{"formula": "Cs4SrU3O12", "sg": "Im-3m, cubic", "xc": "r²SCAN+SOC", "spin splitting ΔE_VB [meV]": 0.00, "VB spin-splitting coefficient α [eV Å]": 0.00, "conduction-band spin splitting Δ_c [meV]": 0.00, "spin-splitting coefficient α_CB [eV Å]": 0.00}
{"formula": "C18H16BNO4", "sg": "Cc, monoclinic", "xc": "r²SCAN+SOC", "spin splitting ΔE_VB [meV]": 0.00, "conduction-band spin splitting Δ_c [meV]": 0.00}
{"formula": "LiCa2C3H", "sg": "P4/mbm, tetragonal", "xc": "r²SCAN+SOC", "spin splitting ΔE_VB [meV]": 0.00, "VB spin-splitting coefficient α [eV Å]": 0.00, "conduction-band spin splitting Δ_c [meV]": 0.00, "spin-splitting coefficient α_CB [eV Å]": 0.00}
{"formula": "CsTl2AsCl6", "sg": "R-3", "xc": "r²SCAN+SOC", "spin splitting ΔE_VB [meV]": 0.00, "VB spin-splitting coefficient α [eV Å]": 0.00, "conduction-band spin splitting Δ_c [meV]": 0.00, "spin-splitting coefficient α_CB [eV Å]": 0.00}
{"formula": "ThTi2O6", "sg": "C2/c", "xc": "r²SCAN+SOC", "spin splitting ΔE_VB [meV]": 0.00, "VB spin-splitting coefficient α [eV Å]": 0.00, "conduction-band spin splitting Δ_c [meV]": 0.00, "spin-splitting coefficient α_CB [eV Å]": 0.00}
{"formula": "Tl2BaTe2", "sg": "R-3m", "xc": "r²SCAN+SOC", "spin splitting ΔE_VB [meV]": 0.00, "VB spin-splitting coefficient α [eV Å]": 0.00, "conduction-band spin splitting Δ_c [meV]": 0.00, "spin-splitting coefficient α_CB [eV Å]": 0.00}
{"formula": "CsTlSiF6", "sg": "P312, trigonal", "xc": "r²SCAN+SOC", "spin splitting ΔE_VB [meV]": 10, "conduction-band spin splitting Δ_c [meV]": 0.00}
{"formula": "Ca3Y3N5", "sg": "P-1", "xc": "r²SCAN+SOC", "spin splitting ΔE_VB [meV]": 0.00, "VB spin-splitting coefficient α [eV Å]": 0.00, "conduction-band spin splitting Δ_c [meV]": 0.00, "spin-splitting coefficient α_CB [eV Å]": 0.00}